DFT results

Calculations on stillwellite-type PrGeBO5 (P31) with r²SCAN yield an ω_LO,max of 1110 1/cm.

With r2SCAN+U, we obtain for perovskite NdO3Ti (600 K) a phonon thermal conductivity (κ_ph) of 3.1 W/m-K, a lattice thermal conductivity κ_pure of isotopically pure material of 3.2 W/m-K, a phonon thermal conductivity κ_ph in grains of size 100 nm of 2.6 W/m-K, a phonon thermal diffusivity of 0.99 mm²/s, a constant-volume volumetric heat capacity ρc_v of 3.16 MJ/(m³ K) and a heat-capacity-weighted mean anharmonic linewidth relative to frequency (%) of 4.6.

With r2SCAN+U, we obtain for FeO8P2Sn (P21/m) (600 K) a cubic anharmonic force as a percentage of the harmonic force at classical thermal displacements of 18, a four-phonon scattering as a percentage of all scattering of heat-carrying phonons of 14 and a wave-like tunneling share of κ_L in percent of 14.

With HSE06 + SOC, we obtain for MgHgSe2 (Pmn21) an intrinsic conductivity per unit relaxation time (σ/τ) at T = 900 K of 0.0017 ×10¹⁸ per Ω m s.